Calculated properties

* diamond-cubic Ge, point defect Hg(Ge), at the measured lattice, charge -1, spin 1/2, about Cs symmetry, nucleus: Ge with 4 Ge at 2.43 to 2.46 Å, 6.26 Å from the atom with the most spin: HSE06 (remark: probably depends on the cell's size; sensitive to the k-mesh; the isotropic part lacks core polarization) isotropic ⁷³Ge hyperfine coupling a -2.92 MHz, axial ⁷³Ge hyperfine coupling b (A∥ = a + 2b) -1.08 MHz
* zinc-blende SiGe, point defect W(i), an ordered alloy, charge +1, spin 1/2, about C3v symmetry, nucleus: Ge with 4 Si at 2.40 to 2.52 Å and 1 W at 2.79 Å, 2.79 Å from the atom with the most spin, mean of 3 alike: DD-PBE0 on HSE06 geometries (remark: sensitive to the k-mesh; the isotropic part lacks core polarization) isotropic ⁷³Ge hyperfine coupling a -1.33 MHz, axial ⁷³Ge hyperfine coupling b (A∥ = a + 2b) -3.64 MHz
* α-quartz GeO2, (Hf(Ge) + H(i)) complex, charge 0, spin 1/2, about C1 symmetry, nucleus: Ge with 4 O at 1.76 to 2.18 Å, with the most spin: PBEsol on HSE06 geometries (remark: this charge is never the stable one; the isotropic part lacks core polarization) isotropic ⁷³Ge hyperfine coupling a -500 MHz, axial ⁷³Ge hyperfine coupling b (A∥ = a + 2b) -11.8 MHz
* cubic Y2O3 (Ia-3), (Ge(Y) + Ge(Y)) complex, charge -1, spin 1/2, on the Y site with 6 O at a mean 2.28 Å and the Y site with 6 O at a mean 2.28 Å, about C1 symmetry, nucleus: Ge with 3 O at 1.78 to 1.87 Å, part of the defect and with the most spin: PBEsol on HSE06 geometries (remark: this charge is never the stable one; the isotropic part lacks core polarization) isotropic ⁷³Ge hyperfine coupling a -731 MHz, axial ⁷³Ge hyperfine coupling b (A∥ = a + 2b) -15.8 MHz